Simulation summary

Task: estimate the r2SCAN+rVV10 result for N substituting for O (site 1 of 3) in MgLa2HfO6 in P21/c (1 in 24).
Answer: net spin moment of the cell 1 μB and largest spin moment on one atom 0.692 μB

Q: What does r2SCAN+rVV10 give for a substitutional Al impurity at the Ir site (AlIr) in calcium iridium oxide Ca$_{4}$IrO$_{6}$ in R$\bar{3}$c, rhombohedral (site fraction 1/4)?
A: The net spin moment of the cell is 4 μB and the largest spin moment on one atom is 0.715 μB.

Task: estimate the PBEsol result for a neutral P vacancy (site 3 of 3) in Ga5AlP3Sb3 in Pmm2 (24-atom cell) (remark: doubtful).
Answer: net spin moment of the cell 0.400 μB and largest spin moment on one atom 0.034 μB

Task: estimate the r2SCAN result for a neutral Co-on-Si antisite (site 2 of 3) in Ca2CoPt3Si4 in P-4m2 (30-atom cell) (remark: doubtful).
Answer: net spin moment of the cell 4.34 μB

Q: What does HSE06 give for neutral antisite Sc on the Sr sublattice (ScSr) in barium strontium scandium oxide BaSr$_{2}$Sc$_{2}$O$_{6}$ in I4/mmm, tetragonal (periodic cell with 33 atoms) (remark: doubtful)?
A: The net spin moment of the cell is 0.000 μB and the largest spin moment on one atom is 0.035 μB.

Q: What does LDA give for a substitutional O impurity at the Cl site (OCl) in sylvite (muriate of potash) (25% O doping)?
A: The net spin moment of the cell is 1 μB and the largest spin moment on one atom is 1.031 μB.

Q: What does r2SCAN+rVV10 give for P substituting for O in delafossite YCuO2 in R-3m (1 in 26)?
A: The net spin moment of the cell is 1 μB and the largest spin moment on one atom is 0.238 μB.

Task: estimate the r2SCAN result for a substitutional Ti impurity at the Te site (TiTe) (4-fold site) in digallium pentatelluride in I4/m, tetragonal (site fraction 1/40).
Answer: net spin moment of the cell 2 μB and largest spin moment on one atom 1.730 μB

Task: estimate the TASK result for a substitutional Mn impurity at the Li site (MnLi) in cesium lithium mercury telluride CsLiHgTe$_{2}$ in I$\bar{4}$m2, tetragonal (site fraction 1/5) (remark: doubtful: the moment doesn't fit the electron count, so bands are partly filled on this k-mesh).
Answer: net spin moment of the cell 5.35 μB and largest spin moment on one atom 4.522 μB

Task: estimate the optPBE-vdW result for a substitutional Sc impurity at the Ta site (ScTa) (site 1 of 2) in strontium tantalum oxide SrTa$_{4}$O$_{11}$ in P6$_{3}$22, hexagonal (site fraction 1/8).
Answer: net spin moment of the cell 2.002 μB and largest spin moment on one atom 0.121 μB

Task: estimate the r2SCAN+rVV10 result for a substitutional Ru impurity at the Zn site (RuZn) in zinc telluride in F$\bar{4}$3m, cubic (site fraction 1/16).
Answer: net spin moment of the cell 2 μB and largest spin moment on one atom 1.466 μB

Task: estimate the HSE03 result for a neutral missing Ti atom (VTi) (7-fold site) in Ti-Ir-Co compound Ti$_{4}$Ir$_{2}$Co in R$\bar{3}$m, rhombohedral (periodic cell with 28 atoms) (remark: doubtful).
Answer: net spin moment of the cell 3.501 μB

Task: estimate the PBEsol result for neutral interstitial Na (Na$_{i}$) in sodium plutonium oxide Na$_{3}$PuO$_{4}$ in Fmmm, orthorhombic (periodic cell with 32 atoms).
Answer: net spin moment of the cell 13 μB and largest spin moment on one atom 2.862 μB

Q: What does LDA give for a substitutional As impurity at the Se site (AsSe) (site 4 of 4) in ZrSSe in P3m1, trigonal (25% As doping) (remark: doubtful)?
A: The net spin moment of the cell is 0.087 μB and the largest spin moment on one atom is 0.025 μB.

Q: What does PBEsol+SOC give for neutral interstitial H (H$_{i}$) in cesium sodium selenide CsNaSe in P4/nmm, tetragonal (periodic cell with 24 atoms)?
A: The net spin moment of the cell is 0.999 μB, the largest spin moment on one atom is 0.181 μB and the largest orbital moment on one atom, in size is 0.007 μB.

Task: estimate the BLYP result for a substitutional Hg impurity at the In site (HgIn) in yttrium scandium indium nitride YSc$_{2}$InN$_{4}$ in Imma, orthorhombic (site fraction 1/4).
Answer: net spin moment of the cell 1 μB and largest spin moment on one atom 0.142 μB

Q: What does r2SCAN give for a neutral missing Mg atom (VMg) in Rb-Na-Mg-Bi compound RbNaMg$_{2}$Bi$_{2}$ in P4mm, tetragonal (periodic cell with 24 atoms) (remark: doubtful: the moment doesn't fit the electron count, so bands are partly filled on this k-mesh)?
A: The net spin moment of the cell is 0.667 μB and the largest spin moment on one atom is 0.149 μB.

Task: estimate the r2SCAN+rVV10 result for a substitutional Ru impurity at the Zn site (RuZn) in chalcopyrite zinc silicon diphosphide in I$\bar{4}$2d, tetragonal (6.25% Ru doping).
Answer: net spin moment of the cell 2 μB and largest spin moment on one atom 0.791 μB

Q: What does BEEF-vdW give for neutral antisite K on the Ba sublattice (KBa) in Ba$_{2}$KO$_{6}$I in R$\bar{3}$, rhombohedral (periodic cell with 30 atoms)?
A: The net spin moment of the cell is 1 μB and the largest spin moment on one atom is 0.118 μB.

Task: estimate the BEEF-vdW result for a substitutional Se impurity at the Br site (SeBr) (next to 2 Ca) in rubidium calcium bromide Rb$_{2}$CaBr$_{4}$ in C2/m, monoclinic (site fraction 1/20).
Answer: net spin moment of the cell 1.009 μB and largest spin moment on one atom 0.494 μB

Task: estimate the SCAN+rVV10 result for a substitutional P impurity at the S site (PS) in FeSeS in P2$_{1}$/c, monoclinic (site fraction 1/8).
Answer: net spin moment of the cell 1 μB and largest spin moment on one atom 0.524 μB

Task: estimate the HSE06 result for neutral antisite Pb on the S sublattice (PbS) (next to 6 Pb) in lead tin sulfide PbSnS$_{2}$ in R$\bar{3}$m, rhombohedral (periodic cell with 32 atoms) (remark: doubtful).
Answer: net spin moment of the cell 0.250 μB and largest spin moment on one atom 0.038 μB

Q: What does r2SCAN give for F substituting for O (site 2 of 2) in Na2TiTeO6 in R3 (1 in 18)?
A: The net spin moment of the cell is 1 μB and the largest spin moment on one atom is 0.160 μB.

Q: What does r2SCAN give for Ni substituting for Pd in L12 Pd3Sn in Pm-3m (1 in 24)?
A: The net spin moment of the cell is 0.074 μB and the largest spin moment on one atom is 0.092 μB.